Simulation summary

cubic ScF₃
functional: r2SCAN
calculated VBM–CBM gap: 6.97 eV

NiFe₂As [I4/mmm], (100) slab, 7.0 Å thin film
functional: HSE06
highest spin magnetic moment among all atomic sites: 3.270 μ_B

CuAgSb [P4/nmm], Pb substituting for Sb, substituted fraction x = 1/8
functional: optB86b-vdW
density of states within about 0.4 eV of the Fermi energy: 0.320 states/eV per atom

orthorhombic GeSe, Cu substituting for Ge, substituted fraction x = 1/16
functional: HSE06
remark: doubtful: it includes the strain energy of another functional's geometry
substitution energy E_sub: 0.59 eV

GaZnSc₂ [P4/mmm], Al substituting for Ga, substituted fraction x = 1/8
functional: PBEsol
substitution energy E_sub: 0.42 eV

In₂NiTe₄ [I4̄], neutral missing In atom (site 2 of 2), 35 atoms per supercell
functional: LAK
density of states within about 0.4 eV of the Fermi energy: 0.696 states/eV per atom

VTa₈ [I4/mmm], (110) slab, 13.8 Å thin film
functional: PBEsol
surface energy: 2.56 J m-2

Co₂TeO₃Cl₂ [P2₁/m], sheet, 2-layer slab
functional: N12
highest spin magnetic moment among all atomic sites: 2.451 μ_B